Task: estimate the HSE06 on r2SCAN geometries result for an O atom (bonded to 2 Ga and 1 Zn; 2.48 Å from the defect) at an O vacancy holding two H (charge 0; as two H on metals; the missing O was bonded to 2 Ga and 1 Zn; nearest metals Ga at 1.7 Å, Ga at 1.9 Å, Zn at 2.0 Å, Zn at 3.0 Å and Ga at 3.1 Å) in a-Ga-Zn-O (cation ratio Ga:Zn = 2:1) (remark: such values missed their lab check; a learned potential made the glass).
Answer: nuclear quadrupole coupling constant C_Q of ¹⁷O 5.55 MHz

Q: What does r2SCAN give for diffusion of the interstitial H along the coherent interface of C54 TiSi2(001) with O-terminated α-quartz SiO2(0001) (matched at 1:1 surface cells, rotated by 0.1°, SiO2 strained by -2.9% and -3.4%, with a the shortest axis and c the longest) (remark: this method missed its lab check; an idealized interface)?
A: The Em along [110] is 0.76 eV, the in-plane migration barrier perpendicular to [110] is 0.76 eV, the lowest activation energy for migration along the boundary minus that in the bulk is 0.37 eV and the migration barrier in the easiest direction minus the bulk's, plus the segregation energy is -0.21 eV.

Q: What does r2SCAN+rVV10 on rev-vdW-DF2 geometries give for an ordered monolayer of the thiol C18H38S (R-SH → RS* + ½ H2, R = octadecyl) on clean ZrN(100) surface (packing density 4.77 molecules/nm², 1 per supercell) (remark: not checked against measurements)?
A: The per-molecule reaction energy ΔEr (from the uncoated surface and gaseous reactant, ΔEr < 0 favorable) is -3.45 eV and the work function of the bare surface is 2.29 eV.

Q: What does DD-PBE0 on HSE06 geometries give for a defect pair of a Hf substitutional on Zr and a N substitutional on O (Hf_Zr–N_O) in monoclinic ZrO2 (P21/c) (charge 0, spin 1/2, on the O site with 3 Zr at a mean 2.09 Å, about C1 symmetry, nucleus: Zr with 6 O at 2.07 to 2.28 Å and 1 N at 2.12 Å, 2.12 Å from the atom with the most spin) (remark: this charge is never the stable one; the isotropic part lacks core polarization)?
A: The ⁹¹Zr anisotropic hyperfine coupling constant b (A∥ = a + 2b) is -1.86 MHz.